normal As-As bond with an extra O atom near the Al2O3/In0.5Ga0.5As(001) interface with As termination, 1.2 Å beneath the top (001) surface of In0.5Ga0.5As, As-terminated, in contact with Al2O3, interface 1 by DFT-HSE06 (remark: one site in one model; this method missed its lab check) → isotropic 75As hyperfine splitting constant of the atom bearing the most spin density, in the +1 charge state 36.7 MHz